First-principles data

formula & symmetry & theory & inversion energy by HSE06 (negative if inverted) [eV] & band gap by HSE06 with spin-orbit coupling [eV] & topological band gap by HSE06 [eV] \\
\hline
BaSn2 & P-3m1 & HSE06 with spin-orbit coupling & -1.50 & 0.00 & 0.00 \\